{"compound": "NiAs-type CrTe", "space_group": "P63/mmc", "system": "(11-20) surface, 4.0 Å film", "method": "DFT-PBEsol", "remark": "doubtful", "net magnetization [μ_B/atom]": 1.98}
{"compound": "Co4Cu5Pt3", "space_group": "Pmm2", "method": "DFT (r2SCAN)", "net magnetization [μ_B/atom]": 0.71}
{"compound": "TiAl3O6", "space_group": "R3", "method": "DFT (r2SCAN)", "net magnetization [μ_B/atom]": 0.10}
{"compound": "Co", "system": "(111) film, about 8 Å thick, with Ni for the outermost Co", "method": "DFT (LDA)", "net magnetization [μ_B/atom]": 1.15}
{"compound": "AuFeSe2", "space_group": "R3m", "system": "(11-20) facet, 6.2 Å thin film", "method": "DFT-PBE", "remark": "doubtful: the cells may differ in a second way, such as a distortion that only some of them made, so their differences needn't come from the stated change", "net magnetization [μ_B/atom]": 0.73}
{"compound": "Ni2Pd", "space_group": "Immm", "method": "DFT-PBEsol", "net magnetization [μ_B/atom]": 0.55}
{"compound": "Co3Fe", "space_group": "P-6m2", "system": "(11-20) facet, 3.7 Å thin film", "method": "revPBE", "net magnetization [μ_B/atom]": 2.08}
{"compound": "beta-BFe", "space_group": "Pnma", "system": "(001) facet, 7.9 Å thin film", "method": "DFT-PBEsol", "net magnetization [μ_B/atom]": 0.82}
{"compound": "MnO4Sr2", "space_group": "I4/mmm", "system": "(001) facet, 18.8 Å thin film", "method": "DFT (r2SCAN)", "remark": "not the ground state", "net magnetization [μ_B/atom]": 0.43}
{"compound": "V2TaNbO8", "space_group": "Imm2", "method": "DFT-PBEsol", "net magnetization [μ_B/atom]": 0.33}
{"compound": "AgCo3", "space_group": "I4/mmm", "method": "PW91", "net magnetization [μ_B/atom]": 1.31}
{"compound": "B2CoFe", "space_group": "Pmc21", "system": "(010) facet, 3.9 Å thin film", "method": "PW91", "net magnetization [μ_B/atom]": 0.76}